DFT results

| Compound | Space group | Functional | Average volume per atom [Å³/atom] |
|---|---|---|---|
| Al2BaO7Sb2 | R32 | r2SCAN+rVV10 | 17 |
| LaPdSn2 | Cmcm | r²SCAN | 25 |